Computed values

V₃Se₄(110) surface in C2/m, thickness t = 6.4 Å by DFT (r2SCAN) (remark: not the ground state) -> electron affinity χ 4.82 eV
In₇GaSe₅S₃ in Pm, atomically thin sheet, layer count 1 by r2SCAN+D3(BJ) (remark: doubtful) -> electron affinity χ 4.17 eV